Calculated properties

Formula  Space group  System  Functional  Remark  Result
T′-phase lanthanum cuprate  -  substitutional palladium impurity at the copper site (PdCu), 1 in every 5 substituted  DFT (PBEsol)  -  electronic DOS in a window of about ±0.4 eV centered on the Fermi energy 0.317 states/eV per atom
tetragonal Fe6Co3Pt2Ni  P4mm  -  DFT (PBEsol)  -  electronic DOS in a window of about ±0.4 eV centered on the Fermi energy 0.916 states/eV per atom; spin polarization ratio near the Fermi energy -51.85 %; arithmetic mean of the Voigt and Reuss shear moduli 92.67 GPa; Young's modulus (Voigt–Reuss–Hill average) 243.7 GPa; elastic modulus C11 344.7 GPa; elastic modulus C12 113.5 GPa
trigonal Ta5NbC6  P-3m1  substitutional molybdenum impurity at the niobium site (MoNb), 1 in every 4 substituted  DFT (PBEsol)  -  electronic DOS in a window of about ±0.4 eV centered on the Fermi energy 0.307 states/eV per atom
rhombohedral In2BiTe  R-3m  -  DFT (PBEsol)  -  electronic DOS in a window of about ±0.4 eV centered on the Fermi energy 0.409 states/eV per atom
AgIn6Bi  P4/mmm  -  DFT (r2SCAN)  -  electronic DOS in a window of about ±0.4 eV centered on the Fermi energy 0.401 states/eV per atom
orthorhombic Au2Ag7Sn3  Amm2  -  r²SCAN+SOC  doubtful  electronic DOS in a window of about ±0.4 eV centered on the Fermi energy 0.303 states/eV per atom
cubic VPdNi4  F-43m  -  vdW-DF3-opt2  doubtful: the average over energy may be far from the value at the Fermi level itself, and can even change the other way  electronic DOS in a window of about ±0.4 eV centered on the Fermi energy 1.026 states/eV per atom
tetragonal HfPt9Zn2  P4/mmm  -  HISS  -  electronic DOS in a window of about ±0.4 eV centered on the Fermi energy 0.492 states/eV per atom
Cr3Si-type Mo3Sn  -  -  hybrid DFT (HSE06)  -  electronic DOS in a window of about ±0.4 eV centered on the Fermi energy 0.473 states/eV per atom
cubic Fe4RhPt  F-43m  neutral oxygen interstitial (O_i), simulation box of 24 atoms  HISS  doubtful: the cells may be in different spin or electronic states, so their differences needn't come from the stated change  electronic DOS in a window of about ±0.4 eV centered on the Fermi energy 0.227 states/eV per atom; spin polarization ratio near the Fermi energy -16.63 %; M_tot per cell 52.08 Bohr magnetons
tetragonal Zr3RuLiZn  I4/mmm  -  DFT-LDA  -  electronic DOS in a window of about ±0.4 eV centered on the Fermi energy 0.779 states/eV per atom
monoclinic Sc4BiS2  P21/m  substitutional lead impurity at the bismuth site (PbBi), 1 in every 4 substituted  HSE12  -  electronic DOS in a window of about ±0.4 eV centered on the Fermi energy 0.361 states/eV per atom
trigonal Zr15TaAu4C8As4  P3m1  -  HISS  -  electronic DOS in a window of about ±0.4 eV centered on the Fermi energy 0.386 states/eV per atom
monoclinic NbMo2Se6  Cm  -  HSE06+D3(BJ)  -  electronic DOS in a window of about ±0.4 eV centered on the Fermi energy 0.284 states/eV per atom
hexagonal Sc3Pd2In4  P-6  neutral palladium on the scandium site (PdSc), simulation box of 27 atoms  hybrid DFT (HSE06)  -  electronic DOS in a window of about ±0.4 eV centered on the Fermi energy 0.351 states/eV per atom
tetragonal Ca2MgZn4Ge3  P-4m2  substitutional silver impurity at the magnesium site (AgMg), 1 in every 4 substituted  DFT (PBEsol)  -  electronic DOS in a window of about ±0.4 eV centered on the Fermi energy 0.214 states/eV per atom
orthorhombic Sr2Zn4Ga3Ge  C222  neutral vacancy on the gallium sublattice (VGa) (4-fold site), simulation box of 30 atoms  DFT (PBEsol)  -  electronic DOS in a window of about ±0.4 eV centered on the Fermi energy 0.349 states/eV per atom
tetragonal cobalt distannide  I4/mcm  substitutional rhodium impurity at the cobalt site (RhCo), 1 in every 8 substituted  DFT (r2SCAN)  -  electronic DOS in a window of about ±0.4 eV centered on the Fermi energy 0.472 states/eV per atom
cubic Laves phase ZrCo2  -  substitutional yttrium impurity at the zirconium site (YZr), 1 in every 8 substituted  r²SCAN+rVV10  -  electronic DOS in a window of about ±0.4 eV centered on the Fermi energy 1.189 states/eV per atom
IrIn6Se2S  P1  -  optB88-vdW  -  electronic DOS in a window of about ±0.4 eV centered on the Fermi energy 0.235 states/eV per atom
tetragonal BaNb7O9  P4/mmm  substitutional sodium impurity at the niobium site (NaNb) (site 1 of 3), 1 in every 14 substituted  OFR2  -  electronic DOS in a window of about ±0.4 eV centered on the Fermi energy 0.229 states/eV per atom
FeCo3Ga2  P4/mmm  -  DFT-LDA  -  electronic DOS in a window of about ±0.4 eV centered on the Fermi energy 0.655 states/eV per atom; spin polarization ratio near the Fermi energy -22.80 %; largest on-site spin moment 2.740 Bohr magnetons
Zr4CuC2N  R-3m  -  BEEF-vdW  -  electronic DOS in a window of about ±0.4 eV centered on the Fermi energy 0.522 states/eV per atom
hexagonal Ti3InN2  P63/mmc  neutral hydrogen interstitial (H_i), simulation box of 48 atoms  DFT (PBEsol)  -  electronic DOS in a window of about ±0.4 eV centered on the Fermi energy 0.494 states/eV per atom
HfZrCN  I-4m2  P substituting for C, 1 in 8  r²SCAN+SOC  -  electronic DOS in a window of about ±0.4 eV centered on the Fermi energy 0.245 states/eV per atom
monoclinic Ti5PtZn2  C2/m  substitutional gallium impurity at the zinc site (GaZn), 1 in every 8 substituted  DFT (PBEsol)  -  electronic DOS in a window of about ±0.4 eV centered on the Fermi energy 1.171 states/eV per atom
triclinic Ga2Al2N3As  P1  neutral aluminum on the arsenic site (AlAs) (next to 1 Al and 3 Ga), simulation box of 32 atoms  HISS  -  electronic DOS in a window of about ±0.4 eV centered on the Fermi energy 0.082 states/eV per atom
monoclinic PdCoNiAuIn6  Pm  -  DFT (PBEsol)  -  electronic DOS in a window of about ±0.4 eV centered on the Fermi energy 0.380 states/eV per atom; energy of mixing ΔE_mix (reference states: PdNi2AuIn6 and PdCo2AuIn6, both in space group Pm) -2.851 meV/atom
Ni2SnSb  P-6m2  -  mBEEF  -  electronic DOS in a window of about ±0.4 eV centered on the Fermi energy 0.471 states/eV per atom
YZr3N4  Pm-3m  Hf substituting for Zr, 1 in 12  hybrid DFT (HSE06)  -  electronic DOS in a window of about ±0.4 eV centered on the Fermi energy 0.236 states/eV per atom
UPd2Si2  Fmmm  In substituting for Pd, 1 in 12  DFT (PBEsol)  -  electronic DOS in a window of about ±0.4 eV centered on the Fermi energy 1.436 states/eV per atom; M_tot per cell 0.000 Bohr magnetons; largest on-site spin moment 1.962 Bohr magnetons
tetragonal CaNiSi3  I4mm  -  v2-sregTM  -  electronic DOS in a window of about ±0.4 eV centered on the Fermi energy 0.282 states/eV per atom